Computed values

compound	case	method	remark	quadrupole coupling C_Q of ¹⁷O [MHz]
low-density non-crystalline InGaZnO₄ (mass density 5.53 g/cm³)	O atom (bonded to 1 In, 1 Ga and 1 Zn; 3.46 Å from the defect) at an O vacancy (charge +2; the missing O was bonded to 1 In, 2 Ga and 1 Zn; nearest metals Ga at 2.1 Å, Ga at 2.2 Å, In at 2.5 Å, Zn at 2.8 Å and Ga at 3.7 Å)	HSE06 on r2SCAN geometries	such values missed their lab check; a learned potential made the glass	5.06